freestanding anatase (I41/amd) TiO2 (112) slab with 6 cation layers, with 1 NH3 taken up on each face per 29 Å² cell; LDA on r2SCAN+rVV10 geometries (remark: not checked against measurements; these methods wrongly put other TiO2 phases below rutile); E − E(bulk P42/mnm rutile + free NH3) at 0 K 22.0 meV per cation; E_bulk(parent crystal) − E_bulk(rutile, P42/mnm) -35.8 meV per cation